Calculated properties

HSE06 gives Zr3GeN (space group No. 63) an electronic density of states near the Fermi level (within about 0.2 eV) of 0.364 states/eV per atom, a Hill shear modulus of 102.9 GPa, a Hill-averaged Young's modulus of 257.2 GPa, a Hill-averaged Poisson ratio of 0.250, a polycrystalline P-wave velocity of 6.559 km s⁻¹ and an isotropic aggregate V_S of 3.789 km s⁻¹.

r2SCAN+rVV10 gives La3Au2Sn4 (space group C2/m) an electronic density of states near the Fermi level (within about 0.2 eV) of 0.465 states/eV per atom.

PBEsol gives MnFe4Co4Ni (space group P4mm) (+3% uniaxial strain along [110], other dimensions held) an electronic density of states near the Fermi level (within about 0.2 eV) of 1.269 states/eV per atom, an electron spin polarization in an energy window around E_F of -14.30 %, a largest on-site spin moment of 2.435 Bohr magnetons, an E(ε) − E(0) of 6.730 meV atom⁻¹ and a tension-positive uniaxial stress of 6.729 GPa.

LDA gives L12 Ni3Sn (uniaxial [001] strain of +1.2%) (remark: doubtful: the average over energy may be far from the value at the Fermi level itself, and can even change the other way) an electronic density of states near the Fermi level (within about 0.2 eV) of 0.705 states/eV per atom.

PBEsol gives copper lithium molybdenum oxide (Cu2Li2MoO4) (space group No. 12) (remark: doubtful) an electronic density of states near the Fermi level (within about 0.2 eV) of 0.327 states/eV per atom.

AM05 predicts that BaMg2Au3 (space group P4/mmm) (remark: doubtful) has an electronic density of states near the Fermi level (within about 0.2 eV) of 0.418 states/eV per atom.

r2SCAN+rVV10 predicts that Ni3Si (space group Fm-3m) has an electronic density of states near the Fermi level (within about 0.2 eV) of 0.636 states/eV per atom and an average electron speed at the Fermi level of 4.744 10⁵ m/s.

PBEsol predicts that AuSn4 intermetallic (space group No. 88) has an electronic density of states near the Fermi level (within about 0.2 eV) of 0.491 states/eV per atom.